First-principles data

## RuV5Ge2 in P-4m2, substitutional Pd impurity at the Ru site, substituted fraction x = 1/4
r2SCAN+rVV10 results
density of states N(E) averaged over approximately EF ± 0.4 eV: 0.614 states/eV per atom

## GaPtRh2Sc4 in R-3m, substitutional Sn impurity at the Ga site, substituted fraction x = 1/4
SG4 results
remark: doubtful: it includes the strain energy of another functional's geometry
substitutional energy: 0.2 eV

## IrFe2Zr3(110) in P4/mmm, 4.5 Å thin film
DFT (r2SCAN) results
remark: doubtful
net spin moment: 0.4 μB/atom

## Zn3Y(001) in Pnma, 5.0 Å thin film
hybrid DFT (HSE06) results
remark: doubtful: it includes the strain energy of another functional's geometry
specific surface energy: 1.3 J m⁻²

## Al8Co2Fe in Immm, neutral vacancy on the Al sublattice (11-fold site), 33-atom supercell
DFT (r2SCAN) results
remark: not the ground state
mean outward NN displacement Δr around the defect: -0.149 angstrom
max. displacement of host atoms: 1.240 angstrom

## AgF2H(11-20) in R-3m, 3.7 Å thin film
DFT-PBEsol results
specific surface energy: 0.2 J m⁻²

## Al2Co3Ti5(110) in P4/mmm, 8.1 Å thin film
DFT (r2SCAN) results
remark: doubtful
specific surface energy: 2.0 J m⁻²

## Hg2PdRb2Cl8 in C2/m, substitutional F impurity at the Cl site (1-fold site), substituted fraction x = 1/16
hybrid DFT (HSE06) results
substitutional energy: -1.1 eV

## La2Pd2Au3 in C2/m, neutral B interstitial, 28-atom cell
DFT (r2SCAN) results
max. displacement of host atoms: 0.595 angstrom

## CoCuLuP2 in I-4m2
DFT (LDA) results
density of states N(E) averaged over approximately EF ± 0.2 eV: 0.307 states/eV per atom

## AuV4C3 in P6_3/mmc
PET-OMat-S (machine-learned potential) results
elastic stiffness c44: 90.78 GPa
VRH Poisson's ratio: 0.282

## Y3AsS2(10-10) in P-3m1, 10.2 Å thin film
vdW-DF2 results
density of states N(E) averaged over approximately EF ± 0.2 eV: 0.534 states/eV per atom

## Au3In in Pm-3m, neutral C interstitial, 32-atom cell, Au-rich
PET-MAD-S 1.6 (machine-learned potential) results
formation enthalpy: 3.8 eV

## AlRu2W in Fm-3m
PET-MAD-S 1.6 (machine-learned potential) results
remark: without LO-TO splitting
ω_max(Γ): 292 cm^-1

## Ni2ZrSi2 in I4/mmm, substitutional Ti impurity at the Zr site, substituted fraction x = 1/5
DFT (r2SCAN) results
unit cell dimension a: 3.722 angstrom
lattice parameter c: 9.681 angstrom
mean dopant-site bond length (CN = 16): 2.955 angstrom
change in average atomic volume: -1.090 %

## SnGe6Se3Te4 in Cm, neutral H interstitial defect, supercell size: 56 atoms, reference: pure elements
DFT (r2SCAN) results
formation enthalpy: 1.1 eV